* PdAuIn<sub>2</sub>, (110) film, approximately 12 Å thick, with Ag on the outermost In sites: HSE06 calculated energy gap 0.00 eV